{"compound": "orthorhombic Hf2Zr10AlGaSb4", "space_group": "Imm2, orthorhombic", "method": "r²SCAN", "energy of formation [eV per atom]": -0.7}
{"compound": "KBiS2", "space_group": "P-3m1", "method": "HSE", "energy of formation [eV per atom]": -0.8}
{"compound": "monoclinic Sr2AlGeAs", "space_group": "P21/m, monoclinic", "method": "WC", "energy of formation [eV per atom]": -0.8}
{"compound": "orthorhombic Ru4Al3Ge3", "space_group": "Cmmm, orthorhombic", "method": "GGA-PBEsol", "energy of formation [eV per atom]": -0.4}